B3LYP-D4/C-PCM gives the third transition state in the aqueous cleavage of the Si-N bond of SiF2-NH in the ring SiF2NH(SiH2NH)3 (a cluster model of silicon nitride) by acid hydrolysis with H3O⁺ (3 further explicit waters, etchant at 1 mol/L, associative path; at this point: Si-N breaks) a Si-N bond distance (bond to the leaving group) of 2.473 Å and a magnitude of the imaginary frequency ν‡ of 140 1/cm.